Relaxed structures from a DFT study of Sn(NMe2)4 adsorbed on hydroxylated rutile SnO2(110), with 4.7 terminal OH and 4.7 bridging OH per nm²

They can include metastable forms and reference structures, such as a clean host or a free molecule. Learned potentials proposed many of the starting structures, and made any amorphous part.

A slab (C8H48N4O108Sn49), relaxed in r2SCAN+rVV10 with the first 90 atoms held:
217
Lattice="11.7086 0 0 4.0184 10.9974 0 0 0 39" pbc="T T F"
H 0.828 0.143 5.003
H 3.453 1.976 5.006
H 6.062 3.806 5
H 8.692 5.643 5.003
H 11.317 7.475 5.007
H 13.927 9.304 5.001
O 2.922 1.295 5.444
O 5.537 3.125 5.444
O 8.164 4.962 5.444
O 10.786 6.794 5.445
O 13.402 8.622 5.445
O 4.319 10.459 5.444
H 6.565 1.755 5.693
H 9.187 3.588 5.692
H 11.807 5.422 5.694
H 2.718 7.256 5.695
H 5.341 9.089 5.694
H 7.963 10.921 5.693
O 7.095 1.01 6.107
O 9.716 2.843 6.107
O 12.337 4.676 6.109
O 3.249 6.51 6.108
O 5.871 8.343 6.108
O 8.492 10.176 6.108
O 9.669 0.12 7.24
O 12.29 1.953 7.241
O 3.202 3.786 7.242
O 5.824 5.619 7.24
O 8.445 7.452 7.241
O 11.066 9.284 7.242
Sn 2.659 1.777 7.392
Sn 5.279 3.61 7.392
Sn 7.901 5.443 7.391
Sn 10.522 7.275 7.392
Sn 13.143 9.109 7.392
Sn 4.056 10.942 7.392
Sn 8.5 1.793 7.465
Sn 11.122 3.626 7.466
Sn 2.034 5.459 7.466
Sn 4.655 7.292 7.465
Sn 7.277 9.125 7.465
Sn 9.898 10.958 7.466
O 4.719 1.633 7.638
O 7.339 3.466 7.635
O 9.961 5.299 7.638
O 12.582 7.132 7.638
O 3.494 8.965 7.635
O 6.116 10.798 7.637
O 7.262 0.776 8.745
O 9.883 2.609 8.745
O 12.504 4.442 8.746
O 3.417 6.274 8.745
O 6.038 8.107 8.745
O 8.659 9.94 8.746
O 11.658 0.071 9.449
O 2.571 1.904 9.449
O 5.192 3.738 9.449
O 7.813 5.571 9.449
O 10.434 7.403 9.45
O 13.056 9.236 9.45
Sn 1.314 0.911 10.747
O 5.114 1.058 10.712
Sn 3.936 2.744 10.747
O 7.735 2.891 10.712
Sn 6.556 4.577 10.747
O 10.356 4.724 10.713
Sn 9.178 6.41 10.747
O 12.977 6.557 10.713
Sn 11.799 8.243 10.747
O 3.89 8.39 10.713
Sn 14.42 10.076 10.748
O 6.511 10.223 10.714
Sn 7.173 0.904 10.802
Sn 9.794 2.737 10.802
Sn 12.415 4.57 10.802
Sn 3.328 6.403 10.802
Sn 5.949 8.236 10.802
Sn 8.57 10.069 10.803
O 9.226 0.759 10.857
O 11.847 2.592 10.857
O 2.76 4.425 10.857
O 5.381 6.258 10.858
O 8.002 8.091 10.858
O 10.623 9.924 10.857
O 2.657 1.782 12.054
O 5.278 3.615 12.054
O 7.899 5.448 12.054
O 10.52 7.28 12.055
O 13.141 9.114 12.055
O 4.054 10.947 12.054
O 12.358 4.642 12.847
O 3.274 6.481 12.846
O 5.895 8.313 12.844
O 8.53 10.136 12.847
O 7.131 0.97 12.852
O 9.749 2.799 12.853
O 9.644 0.163 14.05
O 3.174 3.832 14.03
O 5.796 5.668 14.027
Sn 11.697 0.021 14.098
Sn 2.614 1.857 14.106
O 12.267 1.999 14.063
Sn 5.231 3.684 14.096
Sn 7.843 5.513 14.107
Sn 13.708 5.509 14.148
Sn 10.468 7.349 14.095
O 8.413 7.493 14.056
Sn 7.242 9.179 14.141
Sn 13.094 9.183 14.099
O 11.041 9.329 14.052
Sn 5.854 0.018 14.159
O 4.67 1.693 14.176
Sn 8.466 1.843 14.165
O 7.293 3.527 14.179
Sn 11.081 3.677 14.161
O 9.903 5.362 14.19
O 12.529 7.198 14.194
Sn 4.622 7.343 14.151
O 3.445 9.031 14.193
O 6.066 10.867 14.193
O 12.452 4.519 15.443
O 3.365 6.352 15.449
O 5.985 8.194 15.446
O 8.603 10.023 15.442
O 7.211 0.86 15.479
O 9.82 2.68 15.471
O 5.159 3.797 16.122
O 10.374 7.474 16.145
O 11.611 0.15 16.155
O 2.567 1.978 16.169
O 7.738 5.603 16.171
O 13.007 9.32 16.157
O 10.304 4.788 17.219
O 5.089 1.109 17.33
O 12.932 6.628 17.267
O 3.835 8.453 17.281
O 6.468 10.289 17.272
Sn 1.298 0.976 17.419
O 7.687 2.918 17.395
Sn 9.131 6.447 17.414
Sn 11.764 8.282 17.417
Sn 14.395 10.126 17.429
Sn 3.939 2.824 17.474
Sn 9.753 2.813 17.534
Sn 6.486 4.601 17.487
Sn 12.357 4.65 17.495
Sn 3.287 6.463 17.506
Sn 5.899 8.314 17.499
Sn 8.523 10.133 17.481
Sn 7.128 0.964 17.559
O 2.701 4.476 17.645
O 10.595 9.943 17.636
O 9.207 0.796 17.727
O 11.828 2.633 17.65
O 5.358 6.331 17.657
O 7.976 8.133 17.658
O 5.248 3.648 18.747
O 2.68 1.744 18.81
O 7.949 5.413 18.803
O 10.55 7.226 18.775
O 13.176 9.067 18.794
O 4.111 10.903 18.782
H 3.208 0.986 19.19
H 8.518 4.67 19.18
H 11.084 6.472 19.176
H 13.707 8.314 19.191
H 4.647 10.154 19.183
O 9.6 3.418 19.457
O 12.053 5.099 19.453
O 3.009 6.926 19.47
O 5.647 8.787 19.465
O 8.268 10.605 19.453
O 6.829 0.94 19.636
H 6.038 0.365 19.707
H 11.394 4.462 19.781
H 2.423 6.263 19.863
H 5.079 8.118 19.873
H 7.753 9.912 19.891
H 9.281 2.74 20.125
H 5.71 2.987 20.211
H 13.336 10.986 20.421
H 11.494 9.606 20.544
H 9.865 8.942 20.649
H 10.777 0.88 20.846
H 5.793 5.115 20.875
H 7.392 4.4 21.13
C 9.791 0.573 21.21
H 3.784 3.734 21.242
C 10.7 9.34 21.239
N 5.778 3.047 21.257
H 3.973 1.982 21.449
N 8.991 1.765 21.504
C 6.357 4.394 21.471
C 4.379 2.956 21.727
Sn 7.008 1.339 21.883
H 11.07 8.523 21.878
N 10.299 10.47 22.05
H 13.956 10.927 22.09
H 10.61 2.897 22.184
H 8.306 9.852 22.374
C 9.629 2.568 22.545
H 6.322 4.673 22.52
H 4.333 3.067 22.809
H 9.038 3.46 22.762
C 9.202 10.16 22.936
H 9.78 2.021 23.485
H 4.931 0.023 23.556
H 9.464 9.329 23.608
N 6.779 1.712 23.913
H 5.955 3.643 24.091
H 11.616 10.798 24.235
C 6.635 2.968 24.607
C 7.451 0.745 24.762
H 7.587 3.504 24.771
H 8.435 1.097 25.116
H 6.201 2.792 25.602
H 6.849 0.535 25.658

A slab (C8H48N4O108Sn49), relaxed in r2SCAN+rVV10 with the first 90 atoms held:
217
Lattice="11.7086 0 0 4.0184 10.9974 0 0 0 39" pbc="T T F"
H 0.828 0.143 5.003
H 3.453 1.976 5.006
H 6.062 3.806 5
H 8.692 5.643 5.003
H 11.317 7.475 5.007
H 13.927 9.304 5.001
O 2.922 1.295 5.444
O 5.537 3.125 5.444
O 8.164 4.962 5.444
O 10.786 6.794 5.445
O 13.402 8.622 5.445
O 4.319 10.459 5.444
H 6.565 1.755 5.693
H 9.187 3.588 5.692
H 11.807 5.422 5.694
H 2.718 7.256 5.695
H 5.341 9.089 5.694
H 7.963 10.921 5.693
O 7.095 1.01 6.107
O 9.716 2.843 6.107
O 12.337 4.676 6.109
O 3.249 6.51 6.108
O 5.871 8.343 6.108
O 8.492 10.176 6.108
O 9.669 0.12 7.24
O 12.29 1.953 7.241
O 3.202 3.786 7.242
O 5.824 5.619 7.24
O 8.445 7.452 7.241
O 11.066 9.284 7.242
Sn 2.659 1.777 7.392
Sn 5.279 3.61 7.392
Sn 7.901 5.443 7.391
Sn 10.522 7.275 7.392
Sn 13.143 9.109 7.392
Sn 4.056 10.942 7.392
Sn 8.5 1.793 7.465
Sn 11.122 3.626 7.466
Sn 2.034 5.459 7.466
Sn 4.655 7.292 7.465
Sn 7.277 9.125 7.465
Sn 9.898 10.958 7.466
O 4.719 1.633 7.638
O 7.339 3.466 7.635
O 9.961 5.299 7.638
O 12.582 7.132 7.638
O 3.494 8.965 7.635
O 6.116 10.798 7.637
O 7.262 0.776 8.745
O 9.883 2.609 8.745
O 12.504 4.442 8.746
O 3.417 6.274 8.745
O 6.038 8.107 8.745
O 8.659 9.94 8.746
O 11.658 0.071 9.449
O 2.571 1.904 9.449
O 5.192 3.738 9.449
O 7.813 5.571 9.449
O 10.434 7.403 9.45
O 13.056 9.236 9.45
Sn 1.314 0.911 10.747
O 5.114 1.058 10.712
Sn 3.936 2.744 10.747
O 7.735 2.891 10.712
Sn 6.556 4.577 10.747
O 10.356 4.724 10.713
Sn 9.178 6.41 10.747
O 12.977 6.557 10.713
Sn 11.799 8.243 10.747
O 3.89 8.39 10.713
Sn 14.42 10.076 10.748
O 6.511 10.223 10.714
Sn 7.173 0.904 10.802
Sn 9.794 2.737 10.802
Sn 12.415 4.57 10.802
Sn 3.328 6.403 10.802
Sn 5.949 8.236 10.802
Sn 8.57 10.069 10.803
O 9.226 0.759 10.857
O 11.847 2.592 10.857
O 2.76 4.425 10.857
O 5.381 6.258 10.858
O 8.002 8.091 10.858
O 10.623 9.924 10.857
O 2.657 1.782 12.054
O 5.278 3.615 12.054
O 7.899 5.448 12.054
O 10.52 7.28 12.055
O 13.141 9.114 12.055
O 4.054 10.947 12.054
O 12.362 4.642 12.848
O 3.274 6.477 12.846
O 5.897 8.311 12.845
O 8.523 10.144 12.849
O 7.125 0.977 12.853
O 9.742 2.807 12.851
O 9.639 0.163 14.043
O 12.265 1.999 14.045
O 3.177 3.833 14.038
O 5.794 5.663 14.037
O 8.416 7.498 14.043
O 11.04 9.33 14.043
Sn 11.693 0.021 14.095
Sn 2.609 1.855 14.098
Sn 5.229 3.686 14.103
Sn 7.847 5.519 14.099
Sn 4.619 7.343 14.147
Sn 10.47 7.353 14.098
Sn 13.091 9.185 14.1
Sn 5.849 0.016 14.161
O 4.668 1.7 14.192
Sn 8.465 1.845 14.168
O 7.287 3.532 14.192
Sn 11.083 3.678 14.159
O 9.907 5.366 14.191
Sn 13.707 5.511 14.151
O 12.529 7.198 14.193
O 3.441 9.03 14.192
Sn 7.243 9.18 14.151
O 6.063 10.865 14.19
O 12.459 4.515 15.449
O 5.984 8.177 15.441
O 7.21 0.848 15.472
O 9.836 2.674 15.459
O 3.365 6.35 15.451
O 8.612 10.013 15.451
O 11.598 0.149 16.147
O 2.529 1.99 16.153
O 5.138 3.815 16.161
O 7.748 5.651 16.153
O 10.38 7.491 16.154
O 12.998 9.316 16.16
O 10.304 4.793 17.22
O 6.449 10.282 17.226
O 5.058 1.117 17.279
O 7.695 2.96 17.252
O 12.926 6.625 17.271
O 3.837 8.454 17.274
Sn 1.284 0.967 17.412
Sn 3.906 2.797 17.45
Sn 6.525 4.624 17.445
Sn 9.142 6.459 17.422
Sn 11.759 8.296 17.437
Sn 14.385 10.131 17.428
Sn 7.119 0.984 17.544
Sn 9.741 2.814 17.525
Sn 12.359 4.645 17.503
Sn 3.277 6.474 17.507
Sn 5.899 8.307 17.49
Sn 8.514 10.142 17.504
O 7.971 8.13 17.647
O 9.204 0.803 17.695
O 11.822 2.634 17.65
O 2.728 4.471 17.677
O 5.353 6.303 17.672
O 10.591 9.969 17.698
O 2.68 1.735 18.792
O 5.315 3.57 18.8
O 7.942 5.409 18.791
O 10.548 7.237 18.793
O 13.175 9.069 18.797
O 4.1 10.91 18.773
H 3.2 0.971 19.19
H 5.864 2.801 19.195
H 8.506 4.661 19.178
H 11.083 6.478 19.187
H 13.71 8.31 19.189
H 4.632 10.162 19.18
O 6.86 1.575 19.439
O 9.582 3.425 19.445
O 5.655 8.804 19.449
O 8.123 10.538 19.448
O 12.052 5.105 19.453
O 3.01 6.962 19.463
H 7.473 9.881 19.75
H 11.415 4.455 19.797
H 2.483 6.277 19.898
H 5.133 8.123 19.897
H 9.196 2.837 20.137
H 6.691 0.932 20.185
H 9.999 9.391 20.736
H 14.403 10.006 20.801
H 10.602 0.746 21.038
H 11.743 9.505 20.994
H 6.7 3.141 21.439
H 7.815 4.505 21.383
C 10.769 9.684 21.455
C 14.694 10.773 21.533
H 4.51 0.045 21.645
N 6.592 0.114 21.763
H 4.043 10.606 21.782
C 7.545 3.606 21.948
N 8.683 2.684 21.983
H 10.143 4.189 22.056
C 5.277 0.377 22.349
H 10.675 9.039 22.342
H 5.141 1.45 22.508
C 9.828 3.315 22.639
H 13.543 8.621 22.642
H 10.67 2.621 22.687
N 13.878 10.726 22.729
Sn 8.2 0.865 22.826
H 7.226 3.937 22.949
C 13.867 9.411 23.339
H 9.139 10.856 23.306
H 9.605 3.662 23.66
H 14.877 9.147 23.681
H 13.205 9.39 24.207
H 5.855 1.683 24.676
N 7.822 0.941 24.83
H 9.83 0.499 25.278
C 6.711 1.715 25.35
H 6.969 2.773 25.522
C 8.972 1.012 25.714
H 9.274 2.048 25.936
H 6.385 1.303 26.315
H 8.739 0.53 26.674

A slab (C8H48N4O108Sn49), relaxed in r2SCAN+rVV10 with the first 90 atoms held:
217
Lattice="11.7086 0 0 4.0184 10.9974 0 0 0 39" pbc="T T F"
H 0.828 0.143 5.003
H 3.453 1.976 5.006
H 6.062 3.806 5
H 8.692 5.643 5.003
H 11.317 7.475 5.007
H 13.927 9.304 5.001
O 2.922 1.295 5.444
O 5.537 3.125 5.444
O 8.164 4.962 5.444
O 10.786 6.794 5.445
O 13.402 8.622 5.445
O 4.319 10.459 5.444
H 6.565 1.755 5.693
H 9.187 3.588 5.692
H 11.807 5.422 5.694
H 2.718 7.256 5.695
H 5.341 9.089 5.694
H 7.963 10.921 5.693
O 7.095 1.01 6.107
O 9.716 2.843 6.107
O 12.337 4.676 6.109
O 3.249 6.51 6.108
O 5.871 8.343 6.108
O 8.492 10.176 6.108
O 9.669 0.12 7.24
O 12.29 1.953 7.241
O 3.202 3.786 7.242
O 5.824 5.619 7.24
O 8.445 7.452 7.241
O 11.066 9.284 7.242
Sn 2.659 1.777 7.392
Sn 5.279 3.61 7.392
Sn 7.901 5.443 7.391
Sn 10.522 7.275 7.392
Sn 13.143 9.109 7.392
Sn 4.056 10.942 7.392
Sn 8.5 1.793 7.465
Sn 11.122 3.626 7.466
Sn 2.034 5.459 7.466
Sn 4.655 7.292 7.465
Sn 7.277 9.125 7.465
Sn 9.898 10.958 7.466
O 4.719 1.633 7.638
O 7.339 3.466 7.635
O 9.961 5.299 7.638
O 12.582 7.132 7.638
O 3.494 8.965 7.635
O 6.116 10.798 7.637
O 7.262 0.776 8.745
O 9.883 2.609 8.745
O 12.504 4.442 8.746
O 3.417 6.274 8.745
O 6.038 8.107 8.745
O 8.659 9.94 8.746
O 11.658 0.071 9.449
O 2.571 1.904 9.449
O 5.192 3.738 9.449
O 7.813 5.571 9.449
O 10.434 7.403 9.45
O 13.056 9.236 9.45
Sn 1.314 0.911 10.747
O 5.114 1.058 10.712
Sn 3.936 2.744 10.747
O 7.735 2.891 10.712
Sn 6.556 4.577 10.747
O 10.356 4.724 10.713
Sn 9.178 6.41 10.747
O 12.977 6.557 10.713
Sn 11.799 8.243 10.747
O 3.89 8.39 10.713
Sn 14.42 10.076 10.748
O 6.511 10.223 10.714
Sn 7.173 0.904 10.802
Sn 9.794 2.737 10.802
Sn 12.415 4.57 10.802
Sn 3.328 6.403 10.802
Sn 5.949 8.236 10.802
Sn 8.57 10.069 10.803
O 9.226 0.759 10.857
O 11.847 2.592 10.857
O 2.76 4.425 10.857
O 5.381 6.258 10.858
O 8.002 8.091 10.858
O 10.623 9.924 10.857
O 2.657 1.782 12.054
O 5.278 3.615 12.054
O 7.899 5.448 12.054
O 10.52 7.28 12.055
O 13.141 9.114 12.055
O 4.054 10.947 12.054
O 7.121 0.977 12.85
O 9.744 2.81 12.85
O 12.365 4.643 12.85
O 3.277 6.476 12.85
O 5.898 8.309 12.85
O 8.52 10.142 12.851
O 9.64 0.166 14.048
O 12.263 2 14.047
O 3.174 3.831 14.047
O 5.796 5.665 14.048
O 8.418 7.498 14.049
O 11.038 9.33 14.048
Sn 11.694 0.021 14.097
Sn 2.607 1.853 14.098
Sn 5.228 3.687 14.098
Sn 7.849 5.52 14.098
Sn 10.47 7.352 14.101
Sn 13.091 9.185 14.099
Sn 5.844 0.014 14.157
O 4.665 1.7 14.195
Sn 8.465 1.847 14.154
O 7.287 3.533 14.195
Sn 11.087 3.681 14.155
O 9.908 5.366 14.195
Sn 13.707 5.512 14.155
O 12.529 7.198 14.197
Sn 4.62 7.346 14.156
O 3.441 9.032 14.195
Sn 7.242 9.179 14.155
O 6.063 10.865 14.196
O 7.21 0.852 15.457
O 9.831 2.685 15.454
O 12.452 4.519 15.459
O 3.363 6.35 15.457
O 5.987 8.184 15.456
O 8.607 10.017 15.458
O 11.604 0.151 16.153
O 2.517 1.982 16.159
O 5.137 3.815 16.155
O 7.763 5.648 16.156
O 10.384 7.479 16.162
O 12.999 9.309 16.158
O 5.062 1.122 17.272
O 7.684 2.955 17.271
O 10.304 4.789 17.273
O 12.927 6.62 17.292
O 3.838 8.453 17.262
O 6.461 10.287 17.276
Sn 1.28 0.961 17.433
Sn 3.902 2.795 17.434
Sn 6.524 4.63 17.428
Sn 9.143 6.462 17.438
Sn 11.764 8.295 17.442
Sn 14.384 10.126 17.427
Sn 7.123 0.978 17.512
Sn 9.742 2.811 17.507
Sn 12.364 4.642 17.516
Sn 3.279 6.479 17.512
Sn 5.898 8.31 17.511
Sn 8.52 10.143 17.515
O 9.199 0.803 17.672
O 11.818 2.632 17.669
O 2.734 4.471 17.677
O 5.355 6.301 17.667
O 7.974 8.135 17.672
O 10.596 9.968 17.671
O 2.679 1.752 18.799
O 5.319 3.571 18.784
O 7.924 5.413 18.796
O 10.548 7.243 18.803
O 13.171 9.082 18.798
O 4.085 10.892 18.78
H 3.205 1.015 19.23
H 5.852 2.823 19.194
H 8.454 4.666 19.206
H 11.076 6.497 19.215
H 13.705 8.339 19.21
H 4.617 10.142 19.189
O 6.852 1.456 19.466
O 9.483 3.302 19.46
O 12.084 5.089 19.475
O 3.047 6.989 19.463
O 5.624 8.788 19.464
O 8.268 10.624 19.468
H 6.301 0.78 19.888
H 8.965 2.618 19.907
H 11.494 4.425 19.864
H 2.566 6.3 19.942
H 5.064 8.114 19.879
H 7.724 9.953 19.905
H 2.901 4.193 20.449
H 11.732 2.157 20.514
H 0.887 0.747 21.143
H 4.076 3.042 21.084
H 4.43 4.774 21.139
H 10.834 0.85 21.291
C 11.767 1.428 21.339
C 3.636 4.025 21.253
H 5.091 0.262 22.066
H 13.348 5.625 22.066
H 10.81 3.811 22.154
H 7.033 9.823 22.2
N 11.911 2.047 22.641
N 3.054 4.108 22.578
N 3.185 0.861 22.694
H 5.01 1.913 22.704
C 4.629 0.898 22.834
C 2.421 5.395 22.81
H 3.172 6.194 22.754
H 9.888 2.517 22.928
C 10.868 3.014 22.915
H 5.581 10.534 22.914
C 6.672 10.534 22.957
Sn 2.086 2.465 23.286
H 4.973 0.532 23.814
H 13.673 5.428 23.801
H 11.023 3.483 23.888
H 6.973 10.139 23.941
N 1.779 2.941 25.239
H 11.859 1.633 25.429
H 3.506 4.127 25.353
C 0.939 2.075 26.041
C 2.873 3.515 25.997
H 1.499 1.255 26.52
H 3.508 2.754 26.478
H 12.169 2.651 26.844
H 2.48 4.159 26.796

A slab (C8H48N4O108Sn49), relaxed in r2SCAN+rVV10 with the first 90 atoms held:
217
Lattice="11.7086 0 0 4.0184 10.9974 0 0 0 39" pbc="T T F"
H 0.828 0.143 5.003
H 3.453 1.976 5.006
H 6.062 3.806 5
H 8.692 5.643 5.003
H 11.317 7.475 5.007
H 13.927 9.304 5.001
O 2.922 1.295 5.444
O 5.537 3.125 5.444
O 8.164 4.962 5.444
O 10.786 6.794 5.445
O 13.402 8.622 5.445
O 4.319 10.459 5.444
H 6.565 1.755 5.693
H 9.187 3.588 5.692
H 11.807 5.422 5.694
H 2.718 7.256 5.695
H 5.341 9.089 5.694
H 7.963 10.921 5.693
O 7.095 1.01 6.107
O 9.716 2.843 6.107
O 12.337 4.676 6.109
O 3.249 6.51 6.108
O 5.871 8.343 6.108
O 8.492 10.176 6.108
O 9.669 0.12 7.24
O 12.29 1.953 7.241
O 3.202 3.786 7.242
O 5.824 5.619 7.24
O 8.445 7.452 7.241
O 11.066 9.284 7.242
Sn 2.659 1.777 7.392
Sn 5.279 3.61 7.392
Sn 7.901 5.443 7.391
Sn 10.522 7.275 7.392
Sn 13.143 9.109 7.392
Sn 4.056 10.942 7.392
Sn 8.5 1.793 7.465
Sn 11.122 3.626 7.466
Sn 2.034 5.459 7.466
Sn 4.655 7.292 7.465
Sn 7.277 9.125 7.465
Sn 9.898 10.958 7.466
O 4.719 1.633 7.638
O 7.339 3.466 7.635
O 9.961 5.299 7.638
O 12.582 7.132 7.638
O 3.494 8.965 7.635
O 6.116 10.798 7.637
O 7.262 0.776 8.745
O 9.883 2.609 8.745
O 12.504 4.442 8.746
O 3.417 6.274 8.745
O 6.038 8.107 8.745
O 8.659 9.94 8.746
O 11.658 0.071 9.449
O 2.571 1.904 9.449
O 5.192 3.738 9.449
O 7.813 5.571 9.449
O 10.434 7.403 9.45
O 13.056 9.236 9.45
Sn 1.314 0.911 10.747
O 5.114 1.058 10.712
Sn 3.936 2.744 10.747
O 7.735 2.891 10.712
Sn 6.556 4.577 10.747
O 10.356 4.724 10.713
Sn 9.178 6.41 10.747
O 12.977 6.557 10.713
Sn 11.799 8.243 10.747
O 3.89 8.39 10.713
Sn 14.42 10.076 10.748
O 6.511 10.223 10.714
Sn 7.173 0.904 10.802
Sn 9.794 2.737 10.802
Sn 12.415 4.57 10.802
Sn 3.328 6.403 10.802
Sn 5.949 8.236 10.802
Sn 8.57 10.069 10.803
O 9.226 0.759 10.857
O 11.847 2.592 10.857
O 2.76 4.425 10.857
O 5.381 6.258 10.858
O 8.002 8.091 10.858
O 10.623 9.924 10.857
O 2.657 1.782 12.054
O 5.278 3.615 12.054
O 7.899 5.448 12.054
O 10.52 7.28 12.055
O 13.141 9.114 12.055
O 4.054 10.947 12.054
O 12.358 4.642 12.847
O 3.274 6.48 12.846
O 5.895 8.314 12.844
O 8.529 10.136 12.848
O 7.131 0.97 12.852
O 9.749 2.798 12.853
O 9.643 0.163 14.05
O 3.174 3.832 14.03
O 5.796 5.668 14.027
Sn 11.696 0.021 14.097
Sn 2.614 1.857 14.105
O 12.266 1.999 14.063
Sn 5.231 3.684 14.096
Sn 7.843 5.513 14.108
Sn 13.708 5.509 14.148
Sn 10.468 7.348 14.096
O 8.412 7.493 14.057
Sn 7.242 9.18 14.142
Sn 13.093 9.182 14.099
O 11.04 9.329 14.052
Sn 5.853 0.017 14.16
O 4.67 1.693 14.176
Sn 8.464 1.842 14.164
O 7.293 3.527 14.179
Sn 11.081 3.677 14.16
O 9.902 5.362 14.189
O 12.528 7.197 14.194
Sn 4.621 7.343 14.151
O 3.444 9.031 14.193
O 6.065 10.867 14.193
O 12.451 4.518 15.443
O 3.364 6.352 15.449
O 5.984 8.195 15.445
O 8.602 10.025 15.443
O 7.209 0.86 15.48
O 9.818 2.68 15.469
O 5.16 3.797 16.122
O 10.373 7.473 16.148
O 11.609 0.148 16.154
O 2.567 1.978 16.167
O 7.739 5.602 16.173
O 13.005 9.319 16.157
O 10.303 4.789 17.217
O 5.089 1.109 17.339
O 12.931 6.627 17.268
O 3.834 8.453 17.282
O 6.468 10.29 17.272
Sn 1.295 0.976 17.414
O 7.684 2.916 17.396
Sn 9.129 6.447 17.42
Sn 11.763 8.281 17.418
Sn 14.394 10.126 17.43
Sn 3.939 2.825 17.471
Sn 9.75 2.814 17.531
Sn 6.486 4.604 17.489
Sn 12.356 4.65 17.496
Sn 3.287 6.463 17.507
Sn 5.898 8.314 17.498
Sn 8.522 10.132 17.483
Sn 7.129 0.961 17.561
O 11.826 2.632 17.648
O 2.7 4.475 17.646
O 10.593 9.942 17.637
O 9.207 0.796 17.725
O 5.357 6.332 17.654
O 7.975 8.133 17.658
O 5.248 3.652 18.746
O 2.676 1.743 18.804
O 7.944 5.412 18.81
O 10.549 7.228 18.779
O 13.176 9.066 18.793
O 4.112 10.902 18.779
H 3.201 0.984 19.184
H 8.514 4.667 19.187
H 11.083 6.474 19.18
H 13.707 8.314 19.192
H 4.648 10.154 19.181
O 9.594 3.422 19.449
O 12.051 5.096 19.453
O 3.009 6.926 19.47
O 5.652 8.791 19.463
O 8.264 10.593 19.462
O 6.839 0.921 19.644
H 6.059 0.333 19.709
H 11.388 4.462 19.779
H 2.425 6.263 19.866
H 5.093 8.119 19.879
H 7.732 9.901 19.881
H 9.259 2.752 20.116
H 5.725 3.004 20.197
H 9.309 0.01 20.441
H 9.885 9.04 20.65
H 11.573 9.553 20.591
H 10.762 0.955 20.758
H 3.659 3.445 21.009
C 9.81 0.626 21.187
H 4.021 1.725 21.245
N 5.705 2.99 21.247
H 5.471 5.081 21.168
H 7.148 4.52 21.251
C 10.749 9.322 21.264
N 8.993 1.798 21.511
C 4.28 2.737 21.562
C 6.14 4.35 21.63
Sn 7.025 1.352 21.886
H 11.035 8.439 21.854
H 10.603 3.03 22.002
H 10.031 0.005 22.068
N 10.469 10.429 22.154
C 9.682 2.66 22.469
H 8.417 9.963 22.469
H 4.095 2.836 22.628
H 9.063 3.516 22.736
H 6.139 4.469 22.711
C 9.346 10.168 23.027
H 9.958 2.143 23.397
H 5.145 0.017 23.691
H 9.547 9.289 23.656
N 6.984 1.921 23.883
H 8.546 0.52 24.118
H 5.369 3.257 24.118
C 7.754 0.999 24.699
C 5.927 2.504 24.672
H 7.142 0.191 25.134
H 5.199 1.768 25.059
H 8.231 1.534 25.534
H 6.354 3.01 25.551
